DFT results

According to PBEsol+DMFT, the (100) tetragonal Pt$_{4}$Ni$_{3}$Sn surface [I4/mmm] (5.8 Å thick film) has a largest long-lived d-shell local moment in the paramagnetic state of 0.686 Bohr magnetons, a largest equal-time local magnetic moment of any d shell of 1.067 Bohr magnetons and a quasiparticle mass enhancement of 2.429. According to r2SCAN+SOC, a neutral zirconium vacancy (15-fold site) in orthorhombic Zr$_{3}$AuC [Cmcm] (30-atom simulation cell, with respect to the elemental phases) (remark: doubtful: it includes the strain energy of another functional's geometry) has a defect formation energy of 4.41 eV. At the PBEsol level, monoclinic MgScNb$_{2}$N$_{4}$ [P2/m] shows a DOS within ~0.4 eV of E$_{F}$ of 0.342 states/eV per atom. According to r2SCAN, the (11-20) delafossite ScCuO$_{2}$ surface [R-3m] (6.4 Å thick film) has an ionization potential (IP) of 4.31 eV.